At the HISS level, interstitial O near the interface of amorphous Al2O3 on β-Ga2O3(-201) (3.3 Å into the amorphous Al2O3 from interface 1, bonded to 3 Al at charge +2, bonded to 3 Al + 1 Ga at charge -2) (remark: one site in one model; shallow levels aren't counted; probably a metastable form; the defect moves or rebonds away from this site; its depth differs with its charge) shows a stable charge with the Fermi level at the VBM of β-Ga2O3 of 2 e and a stable charge with the Fermi level at the CBM of β-Ga2O3 of -2 e.